First-principles data

gaseous CoI⁻, anion of: cobalt monoiodide | ωB97M-V//ωB97X-D3(BJ) (remark: a ground state's spin is unsure) | multiplicity of the electronic ground state 4